Calculated properties

hydroxylated monoclinic ZrO2 (-111) facet with 4.5 μ-OH groups per nm², intact adsorbed MoOCl4, at a coverage of 0.75/nm² / r²SCAN on r²SCAN+rVV10 geometries (remark: a bond of the surface opens) / change in vacuum level on adsorption (after minus before) 1.15 eV
β-Si3N4 in P63/m, Tc on Si's site, charge 0, spin 1/2, about Cs symmetry, nucleus: Si with 4 N at 1.70 to 1.74 Å, 3.01 Å from the atom with the most spin, mean of 2 alike / r²SCAN on HSE06 geometries (remark: the isotropic part lacks core polarization) / isotropic HFCC of ²⁹Si 4.56 MHz / A_dip(²⁹Si) (A∥ = A_iso + 2A_dip) -0.59 MHz
gas-phase dissociative ionization e⁻ + CoF(iPr-amd) → CoF + iPr-amd⁺ (rearranged) + 2 e⁻, iPr-amd: N,N'-diisopropylacetamidinato / ωB97M-V//ωB97X-D3(BJ) (remark: not checked against measurements; a ground state's spin is unsure; spin-contaminated) / thermodynamic threshold (T = 0 K) 9.54 eV
clean Rh(111), band of the rock of CH3 bonded to N (the 2nd highest in wavenumber of 3 such; one mode per cell) at the reacting site before the step NMe2* + H* → HNMe2 (earlier: HNMe2 dissociates at a bond to H), 1.0 nm² surface cell / r²SCAN+rVV10 (remark: such values missed their lab check in r2SCAN+rVV10) / ω_harm 1113 cm⁻¹ / harmonic wavenumber after deuteration (H → D) 913 cm⁻¹
Ta occupying a Cu site at the coincidence-site-lattice Σ5 (310)[001] symmetric tilt boundary in θ-CuAl2, one impurity atom per 0.91 nm² / GGA-PBEsol (remark: not checked against measurements; a lower, rearranged form isn't counted) / min E_seg vs. substitutional solute in bulk CuAl2 (E_seg < 0: segregation favored) -0.39 eV
amorphous form of Ga2O3, Ga atom (bonded to 5 O at 1.89 to 1.96 Å), pristine structure from quench run 5 / LAK on r²SCAN geometries (remark: such values missed their lab check; a learned potential made the glass) / ⁷¹Ga quadrupole coupling constant (C_Q) 20.8 MHz
zinc-blende GaP in F-43m, N on P's site next to Si on Ga's site, charge -1, atom: N with 1 Si at 1.72 Å and 2 Ga at 1.95 Å, part of the defect / r²SCAN ΔSCF (remark: such values missed their lab check; one k-point can split like atoms by about 0.3 eV) / N 1s core-level binding energy shift relative to substitutional N on the P site in charge state 0 -1.33 eV / initial-state contribution to the N 1s core-level shift relative to substitutional N on the P site in charge state 0 -1.61 eV / final-state relaxation contribution to the N 1s BE shift (reference: N on the P sublattice at charge 0) 0.28 eV
bare Ru(0001), one impact of a neutral 35 eV Ar atom, incident along the normal, on a line that passes 0.77 Å from Ru at the top and 1.30 Å from Ru 2.0 Å below the top, slab at 0 K, at the moment of the greatest force on the projectile / r²SCAN molecular dynamics (remark: one trajectory, not a mean) / force acting on the projectile 73.8 eV/Å / distance from the impinging particle to its closest ruthenium neighbor 1.47 Å / depth z of the projectile (z = 0 at the topmost host atom, z > 0 below) -1.09 Å / E_kin of the projectile 10.01 eV